DFT results

| crystal | space group | case | functional | electronic DOS in a window of about ±0.4 eV centered on the Fermi energy [states/eV per atom] |
|---|---|---|---|---|
| trigonal ordered InP₀.₅Sb₀.₅ | P3m1, no. 156 | Si_P, 1 in 9 | r2SCAN | 0.135 |